ordered Sn0.1Si0.9 [I-4, #82], neutral native Si interstitial, 30-atom simulation cell, Sn-rich chemical potentials | r2SCAN | energy of formation: 4.16 eV
Ga2Ta4N [Pbam, #55] | r²SCAN+SOC | DOS within ~0.4 eV of EF: 0.351 states/eV per atom
SrCaCu2Cl8 [I422] | PET-OMat-S (machine-learned potential) | formation energy from the elements: -1.61 eV atom⁻¹
CrLiSe2(11-20) [R-3m, #166], 7.3 Å thick film | HSE06 | maximum local spin moment: 3.199 Bohr magnetons